Calculated properties

ordered Cd0.25Zn0.5Hg0.25Se (space group I-4) | Stillinger-Weber (force field) | B0 59 GPa